Simulation summary

* TiP2O6F2 (#164), atomically thin sheet, 1 layer: DFT (LDA) E_vac − E_CBM 5.57 eV
* VRh5, (010) thin film, about 11 Å thick: DFT (LDA) E_vac − EF 5.11 eV